ScHf2N3 (space group #164) / Meep, on r2SCAN / contrast for dense lines and spaces on the mask 99.8 % / mask's best-focus shift between two pitches 10.0 nm
orthorhombic Ca2Si (space group #62), gap: HSE06, wavelength: 589, thickness: 500 / r2SCAN with independent particles and HSE06's gap / polarization anisotropy of the absorption onset 0.51 eV / α(589 nm) 48.48 per μm / photovoltaic efficiency limit for an absorber thickness of 500 nm 17.0 % / independent-particle electronic dielectric constant 12.69
(130)-oriented AgPtPS2 surface (space group #36) / r2SCAN+rVV10 / surface energy σ 0.95 J/m^2
B2 ZrCo (space group Pm-3m) / r2SCAN / calculated band-gap energy 0.00 eV
Ba3OsN3 (space group #176) / HSE06 / calculated direct band gap 0.54 eV
(310)-oriented Y5AlTe4 surface (space group #87) / r2SCAN / WF 3.28 eV
La2ZnPdO6 (space group #14) / Boltzmann equation in r2SCAN / proportion of κ_L due to wave-like phonon tunnelling at 300 K (Boltzmann equation, r2SCAN) 11.48 % / lattice thermal conductivity anisotropy ratio κ_max/κ_min at 300 K (BTE, r2SCAN) 1.32 / κ_lat along the lowest-conductivity axis (T = 300 K, BTE, r²SCAN) 3.25 W/(m K) / average phonon broadening relative to mode frequency at 300 K from the BTE with the r2SCAN functional 2.82 % / lattice thermal conductivity (κ_xx + κ_yy + κ_zz)/3 at 300 K in r2SCAN 3.87 W/(m K)
Cd3Te2Se (space group #9), temperature: 600, bands: hse06, carriers: holes, doping: 19 / perturbation theory (r2SCAN) / high-frequency dielectric constant ε_∞ used in the AMSET calculation 7.2
Cs2N2Cl (space group C2/m), (112) surface / r2SCAN+rVV10 / surface energy σ 0.23 J/m^2
(0001)-oriented Fe5Ge surface (space group #164) / r2SCAN / WF 4.59 eV
YPdAl (space group Pnma) / r2SCAN, from the Fermi surface / average plasma frequency 3.48 eV
BaPtSb (space group #187) / r2SCAN / mass per unit volume 8.42 g cm⁻³ / energy relative to competing phases -65 meV per atom / cohesive energy per atom 4.50 eV/atom / D(E_F) 0.60 per eV per atom
Co3Sn7 (space group #229) / HSE06 / calculated band-gap energy 0.00 eV
BaCu2Se2 (space group #62) / r2SCAN+rVV10 / ΔH_f -1.06 eV/atom
Ti3SnO (space group #63) / r2SCAN, for the best-conducting or the mean polarisation (remark: above a zero of ε1 at 1.18 eV that is too damped to count) / energy of the lowest-lying plasmon mode for the most conducting or the mean polarization 16.14 eV
NbCuAl (space group #38) / r2SCAN / magnetization M 0.00 Bohr magnetons per atom
Hg2GeSiSb4 (space group #82) / r2SCAN+rVV10 / magnetization M 0.00 Bohr magnetons per atom
MnP-type WP (space group Pnma), (011) surface / PBEsol / surface energy σ 1.90 J/m^2
SrBi2Nb2O9 (space group I4/mmm) / r2SCAN / ΔH_f -2.47 eV/atom
Nb2AuAl3 (space group #123) / r2SCAN / rigidity modulus 52 GPa / Young's modulus E 141 GPa
CdInPSe (space group #31) / r2SCAN+rVV10 / mean atomic volume 26.9 Å^3/atom
Ti3Sn2O10 (space group #113) / r2SCAN / mass per unit volume 5.40 g cm⁻³ / energy relative to competing phases 26 meV per atom / cohesive energy per atom 5.98 eV/atom
InGa2AlO6 (space group #33) / PBEsol / ΔH_f -2.12 eV/atom
(10-10)-oriented MoFe2 Laves phase surface / r2SCAN / surface energy σ 2.67 J/m^2